Within r²SCAN, Hf2SiO (P63/mmc) is found to have a volume per atom of 14.5 Å³ per atom.
Mn₂Sr₂BaO₈ (R3m, #160) was studied in HSE, where its volume per atom equals 14.5 Å³ per atom.
Within r2SCAN+rVV10, VNbMgO₂F₈ (Cm, #8) is found to have a volume per atom of 14.6 Å³ per atom.
Within WC, CdBeO₂ (I4̄2d, #122) (at 12 gigapascals) is found to have a theoretical E_g of 1.59 eV.
LaF2I (R-3m) was studied in rVV10 (remark: without LO-TO splitting), where its ω_max(Γ) equals 339 cm-1.
WHf₂S₃Te₃ (P3m1, #156) was studied in HSE (remark: doubtful: it includes the strain energy of another functional's geometry), where its formation enthalpy equals -0.86 eV per atom.
PtBa₂Se (R3̄m, #166) was studied in WC, where its theoretical E_g equals 1.35 eV.
Within GGA-PBEsol, V₄C₂SSe (P6̄m2, #187) is found to have a mean density of states in a window of roughly ±0.2 eV centred on E_F of 0.649 states/eV per atom, a G_H of 109.1 GPa, a polycrystalline Young's modulus (Hill) of 278.7 GPa, an elastic stiffness coefficient c11 of 342.3 GPa, an elastic stiffness coefficient c12 of 103.7 GPa and an elastic stiffness coefficient c13 of 162.6 GPa.
Cd₃MgS₂Se₂ (Fmm2, #42) was studied in r2SCAN+D4, where its static dielectric constant ε_0 equals 8.5.
BaIr2BP (I4mm) was studied in HSE, where its lowest zone-center optical phonon frequency (negative if imaginary) equals 79.08 cm-1.
Within OFR2, LaPtAsO6 (P312) is found to have a theoretical minimum vertical band gap of 2.572 eV.
TiSc₂SrO₆ (P3̄m1, #164) was studied in PET-OMAD-S (machine-learned potential), where its elastic stiffness coefficient c44 equals 39.92 GPa, its Voigt-Reuss-Hill Poisson ratio ν_VRH equals 0.373, its aggregate compressional wave velocity V_P equals 7.038 km/s, its S-wave velocity of the polycrystalline material equals 3.167 km/s and its Debye temperature derived from elastic moduli equals 454.8 K.
AlLuBr₄Cl₂ (C2, #5) was studied in HSE06+BSE (remark: doubtful), where its exciton binding energy (lowest direct state) equals 1.060 eV, its optical gap (lowest bright exciton) equals 4.189 eV and its refractive index at 589 nm including excitonic effects equals 2.003.
Within HSE, ordered Cd₀.₆Mg₀.₄Se (R3m, #160) (shear strain of +2.4% between the [11̄00] and [112̄0] directions) is found to have a theoretical minimum vertical band gap of 1.884 eV, an energy relative to the unstrained structure of 0.973 meV atom⁻¹ and a shear component of the stress tensor of 0.465 GPa.
Within GGA-PBEsol, Cd₃MgSeTe₃ (Amm2, #38) is found to have a volume per atom of 32.3 Å³ per atom.
InMgBr₂Cl (P4/mmm, #123) was studied in DFT-LDA, where its bulk modulus B_0 equals 38 GPa.
Within HSE, ScFrO₂ (I4̄2d, #122) is found to have a theoretical E_g of 4.62 eV.
Ag₂LaSrAs₂ (P3̄m1, #164) (using the SrLaAg₂Sb₂ cell parameters) was studied in GGA-PBEsol, where its lowest zone-center optical phonon frequency (negative if imaginary) equals 60.17 cm-1.
Within HSE, AlTa₃C₂ MAX phase (ε = +1.5% along [11̄00], all other strain components zero) is found to have a mean density of states in a window of roughly ±0.4 eV centred on E_F of 0.135 states/eV per atom, an energy relative to the unstrained structure of 4.505 meV atom⁻¹ and a uniaxial normal stress (compression negative) of 7.162 GPa.
Within r²SCAN, Rh2O3(II)-type indium sesquioxide (+1.5% equibiaxial strain in (001)) is found to have a theoretical minimum vertical band gap of 1.501 eV. Experiment gives unstrained In2O3 (bixbyite, Ia-3) a band gap of 2.9 eV.
Within rev-vdW-DF2, ScPt2Ga (I4/mmm) is found to have a mean density of states in a window of roughly ±0.2 eV centred on E_F of 0.366 states/eV per atom and an average v_F of 3.025 10⁵ m/s.
ScInW2N6 (Pm) was studied in r²SCAN, where its static dielectric constant ε_0 equals 24.0.
GaZn₂Cu (P6₃/mmc, #194) was studied in HSE, where its mean density of states in a window of roughly ±0.2 eV centred on E_F equals 0.256 states/eV per atom.
Within AM05+U, Zn₂CdCa₂Te₅ (I4̄m2, #119) is found to have an electron band mass of 0.17 mₑ.
Within MS2, AgHfZr (P4/nmm, #129) is found to have a formation enthalpy of -0.05 eV per atom.
Within GGA-PBEsol, Mg₄Se₃O (P4̄3m, #215) (using the Mg₄Te₃O cell parameters) is found to have a lowest zone-center optical phonon frequency (negative if imaginary) of 94.71 cm-1.
Within SCAN+rVV10, ordered BeSe₀.₅Te₀.₅ (I4̄2d, #122) is found to have a hole effective mass (harmonic mean over directions) of 0.413 mₑ.
Within r²SCAN, Cd₄K₂RbCsAs₄ (C2/m, #12) (ε = +2.4% along [001], all other strain components zero) is found to have an energy relative to the unstrained structure of 4.588 meV atom⁻¹ and a uniaxial normal stress (compression negative) of 1.875 GPa.
Sr2Ag2CoO2S2 (I4/mmm) was studied in GGA-PBEsol, where its S-wave velocity of the polycrystalline material equals 2.443 km/s and its Debye temperature derived from elastic moduli equals 320.4 K.
GaCoOsTi (F4̄3m, #216) was studied in GGA-PBEsol, where its volume per atom equals 13.0 Å³ per atom.
Within r2SCAN+D3(BJ), HfOHI (R3̄m, #166) is found to have a volume per atom of 15.7 Å³ per atom.
Sc3Tl2InS6 (C2/m) was studied in GGA-PBEsol, where its formation enthalpy equals -1.39 eV per atom.